DFT results

compound	space group	theory	states at the Fermi level [per eV per atom]
YbCu	Pnma	DFT (r2SCAN)	0.81
Sc2Hf2Zr5	C2/m	DFT (r2SCAN)	1.37
La6AsP5	C2/m	r2SCAN+rVV10	0.015
CrNi14Pt	P4/mmm	DFT (r2SCAN)	1.19
OsBe4Si	F-43m	DFT (r2SCAN)	0.004
Ni2PdGe4	R-3m	DFT (r2SCAN)	0.30
La2Ti3VO10	C222	r2SCAN+U	0.074
Gd2ReC2	Pnma	DFT (r2SCAN)	0.19
Ni9Ga2Ge	P4/mmm	DFT (r2SCAN)	0.55
RuZnSn4	I4/mcm	DFT (r2SCAN)	0.24
Nb2Ru5CuB2	P4/mbm	DFT (r2SCAN)	0.66
hcp nickel	-	DFT (r2SCAN)	1.53